First-principles data

crystal	case	functional	remark	initial-state C 1s binding-energy shift caused by the defect (one atom 1.1 Å from the defect's centre) [eV]	initial-state C 1s binding-energy shift caused by the defect (one atom 2.1 Å from the defect's centre) [eV]	initial-state C 1s binding-energy shift caused by the defect (one atom 2.2 Å from the defect's centre) [eV]	initial-state C 1s binding-energy shift caused by the defect (one atom 2.3 Å from the defect's centre) [eV]	initial-state O 1s binding-energy shift caused by the defect (one atom 2.8 Å from the defect's centre) [eV]	initial-state Si 2p binding-energy shift caused by the defect (one atom 2.9 Å from the defect's centre) [eV]
SiO2 on the polar faces of 4H-SiC (model 4)	C dangling bond (backed by three C, a C on a Si site of the top layer) with added OH (charge 0; 0.2 Å into the amorphous SiO2 from the interface at the Si face (0001) of 4H-SiC; nearest its centre are O at 0.5 Å, H at 0.9 Å and C at 1.1 Å) in a stack	PBEsol on HSE06 geometries	atoms' shifts narrowly missed their lab check; one small model of the interface	1.49	-0.05	-0.05	-0.07	0.20	0.09